Calculated properties

| compound | case | theory | remark | hydrogen–hydrogen distance in the transition structure (bond being broken) [Å] | magnitude of the imaginary vibrational wavenumber at the saddle point, slab kept rigid [cm⁻¹] | Q_ads^TS (Bader, net) [e] | zero-point energy correction to the forward activation energy [eV] |
|---|---|---|---|---|---|---|---|
| reaction H2* → 2 H* on Si-terminated PtSi(011) (axes b < a < c) precovered with 6.3 Cl per nm² | 1.58 nm² cell | rev-vdW-DF2 | the surface itself rearranges | 1.30 | 799 | 0.07 | 0.02 |
| the reaction H2* → 2 H* on Rh(211) precovered with 2.2 acac per nm² | 1.78 nm² cell, acac: acetylacetonate | rev-vdW-DF2 | - | 1.05 | 483 | 0.00 | -0.06 |